First-principles data

r2SCAN+D3(BJ) predicts that HgAlSCl (space group P3m1) (remark: without LO-TO splitting) has a top optical phonon of 598 cm-1.
DFT-PBEsol predicts that K$_2$BaO$_2$ (space group P$\bar{3}$m1) has a static permittivity of 23.3.
MACE-MPA-0 (machine-learned potential) gives CoAg$_5$ (space group P4/mmm) a shear modulus (Hill average) of 31.29 GPa, a Young's modulus (Hill average) of 84.36 GPa, an elastic constant C11 of 157.9 GPa, an elastic constant C12 of 46.61 GPa, an elastic constant C13 of 79.46 GPa and an elastic constant C33 of 108.1 GPa.
WC predicts that Ca$_2$LaLu (space group P4mm) has a density of states within about 0.2 eV of the Fermi level of 1.326 states/eV per atom and a mean Fermi velocity of 1.577 10⁵ m/s.